Computed values

Calculations on CrAlGa3 in R-3m with WC (remark: doubtful: it includes the strain energy of another functional's geometry) yield an energy of mixing from CrGa4 and CrAl4 in the Im-3m structure of -9.020 meV/atom.